PBEsol run on Si4CSn2Ge (space group Cm) (remark: doubtful: the cell and its end members may not have kept one structure) finished: ΔE_mix vs. Cm Si4CGe3 and Cm Si4CSn3 = 169.6 meV per atom